Q: What does r2SCAN meta-GGA give for Y<sub>6</sub>Te<sub>2</sub>S [C2/m, #12] (remark: doubtful: the cell's symmetry or starting geometry may have kept it from a lower structure)?
A: The formation energy is -1.11 eV atom⁻¹.

Q: What does SevenNet-0 (machine-learned potential) give for SnCd<sub>2</sub>S<sub>2</sub>Se [I4mm, #107] (+1.5% equibiaxial strain in (110), other strain components zero) (remark: doubtful: it relaxed to a cell whose proportions differ from the given one's by over 8%)?
A: The strain energy is 3.237 meV atom⁻¹ and the half-trace of the in-plane stress tensor (compression negative) is 1.370 GPa.

Q: What does Hartree-Fock give for CuGa<sub>4</sub>AlTe<sub>8</sub> [P-42m, #111] (-3% uniaxial deformation along [001])?
A: The photon energy at which the absorption coefficient reaches 10 μm⁻¹ is 6.420 eV, the reflectance at 589 nm is 14.85 %, the refractive index at 589 nm is 2.254, the extinction coefficient κ (λ = 589 nm) is 0.000, the refractive index at 193 nm is 3.149 and the extinction coefficient κ (λ = 193 nm) is 0.137.

Q: What does DFT (PBEsol) give for Ta<sub>2</sub>SnO<sub>6</sub> [C2/m, #12] (remark: without LO-TO splitting)?
A: The highest optical phonon frequency at Γ is 803 cm-1.

Q: What does rev-vdW-DF2 give for NbMo<sub>2</sub>S<sub>3</sub>Se<sub>3</sub> [Cm, #8] (remark: doubtful: it includes the strain energy of another functional's geometry)?
A: The formation energy is -0.91 eV atom⁻¹.

Task: estimate the HSE06 hybrid DFT result for InSb [Cmcm] (+2% biaxial strain in the (100) plane).
Answer: calculated VBM–CBM gap 0.00 eV
As measured, unstrained InSb (sphalerite, F-43m) has a band gap of 0.18 eV (at Γ).

Task: estimate the r2SCAN meta-GGA result for Pu<sub>4</sub>SeS<sub>3</sub> [Pm-3m, #221] (+2.4% equibiaxial strain in (001)).
Answer: total magnetic moment per atom 2.88 μ_B/atom

Q: What does r²SCAN+D3(BJ) give for In3Ga2As3Sb2 [I-4m2] (-2.4% uniaxial strain along [100], other dimensions held)?
A: The calculated VBM–CBM gap is 0.00 eV.

Task: estimate the r2SCAN meta-GGA result for Al<sub>2</sub>V<sub>3</sub>Mo<sub>2</sub> [R-3m, #166].
Answer: volume per atom 14.5 Å³ per atom

Q: What does HSEsol give for Ti2Ir3CuSi4 [P-4m2]?
A: The calculated VBM–CBM gap is 0.00 eV.

Task: estimate the DFT-LDA result for H2Hg2O3 [P-3m1] (remark: doubtful: it includes the strain energy of another functional's geometry).
Answer: formation energy -0.69 eV atom⁻¹

Q: What does HSE06 hybrid DFT give for CrZn<sub>3</sub> [I4/mmm, #139] (ferromagnetic (100) planes stacked antiferromagnetically)?
A: The calculated VBM–CBM gap is 0.00 eV.